Crystal	Case	Method	Remark	Result
gaseous Ta(CH3CH(CH3)O)F4	-	ωB97X-D3(BJ)	-	molecular dipole moment 4.38 D
reaction Ru(C2H5)Cp(CO)2* → RuCp(CO)2* + C2H5* on Ru(0001) precovered with 10.1 O per nm²	periodic surface cell of 1.59 square nanometres	harmonic transition-state theory on optB88-vdW//rev-vdW-DF2	the same calculation in rev-vdW-DF2 missed its lab check on clean surfaces' barriers; any barrier to entering the layer is left out; may be too fast, as any rise to the separated fragments isn't counted	base-10 logarithm of the reaction probability per incident gas molecule at 300 °C, if not blocked by the layer -1.6
amorphous SiO2 with 4.1 OH per nm²	reaction Ru(C6H6)(chd) → Ru(C6H6)* + chd (Ru(C6H6)(chd) = (benzene)(1,3-cyclohexadiene)ruthenium) at a full inhibitor layer of bis(dimethylamino)dimethylsilane (bound by SiMe2(NMe2)2 + H* → SiC4H12N* + C2H7N; 2.1 per nm²), less one molecule per cell,, 1.45 nm² cell, gas at 10 Pa	transition-state theory on r2SCAN+rVV10	not checked against measurements; from a constrained structure, not a true saddle; one patch of a glass that a learned potential made; other bonds change too; the constraint may raise the top; the reference layer relaxed to a lower form; the slab has a lower form; the true top may be higher; with estimated vibrations	log10 of the site-normalised net rate (s⁻¹) at 150 °C, parallel reactions not considered -35.4; log10 of the site-normalised net rate (s⁻¹) at 250 °C, parallel reactions not considered -28.9; log10 of the site-normalised net rate (s⁻¹) at 350 °C, parallel reactions not considered -24.4
the gas-phase reaction MoO2I → MoO2 + I	-	a collision-limit estimate on CCSD(T)//PBE0-D3(BJ) with Lindemann falloff	not checked against measurements; a large T1 diagnostic	lg(k_upper / s⁻¹) at 300 °C, 100 Pa of N₂ -15.8